r2SCAN+rVV10 predicts that Ta2Se9 (P-1, triclinic) has a splitting of the top two valence bands of 0.03 eV.

r2SCAN gives strontium magnesium niobate (P-3m1, trigonal) a density of states effective mass for electrons of 0.83 m_0, an effective conduction band density of states (300 K) of 1.9e+19 cm⁻³, a splitting between the lowest and second-lowest conduction bands of 0.11 eV, a hole effective mass mh* of 1.9 m_0, a hole DOS mass mdh of 5.5 m_0 and a NV (300 K) of 3.2e+20 cm⁻³.

r2SCAN predicts that Pd6ZrY (P4/mmm, tetragonal) has a bare conduction-electron plasma energy Ep of 4.01 eV, a smallest eigenvalue of the unscreened plasma frequency tensor of 3.89 eV, an energy of the lowest plasmon mode of 0.78 eV, a spectral width of the transmission window above the plasmon of 0.00 eV, a total solar absorptance of an opaque surface of 48 % and a visible transmittance T_vis at a film thickness of 10 nm of 9 %.

r2SCAN+rVV10 predicts that Zr2LiTe4 (C2/m, monoclinic) has a NN Li–Te separation of 2.89 Å and a NN Zr–Te separation of 2.90 Å.

r2SCAN gives Ca5AsN5 (Pbcm, orthorhombic) an electric field gradient Vzz at As of -3.30 ×10²¹ V/m², an EFG asymmetry parameter η at the As site of 0.43, an abs(CQ) for As of 24.8 MHz and a highest ν_NQR(As) of 12.8 MHz.

When BeCl2(H2O)4 (phase not stated) is measured, the refractive index is 1.513 (at 589 nm, middle principal value). r2SCAN+rVV10 shifted to the HSE06 gap predicts that BeCl2·4H2O (P2_1/c, monoclinic) has a refractive index in the long-wavelength limit of 1.54, an ε_inf of 2.36, an optical constant n at 589 nm of 1.55, a long-wavelength birefringence of 0.020, an optical anisotropy Δn (589 nm) of 0.021 and an Abbe coefficient of 60.

r2SCAN+rVV10 gives C5H4CoNO3P (P2_1/c, monoclinic) a 2p-projected electron count per N site in the occupied bands of 3.2, a DOS-weighted average of E − E_VBM over occupied N 2p states of -5.43 eV, a 1s-projected electron count per H site in the occupied bands of 0.6, a DOS-weighted average of E − E_VBM over occupied H 1s states of -6.66 eV, a 3d-projected electron count per Co site in the occupied bands of 7.2 and a DOS-weighted average of E − E_VBM over occupied Co 3d states of -1.99 eV.

HSE06 predicts that PaCrGe2O8 (I-4m2, tetragonal) has a magnitude of the largest Cr magnetic moment within atomic spheres of 2.59 μB.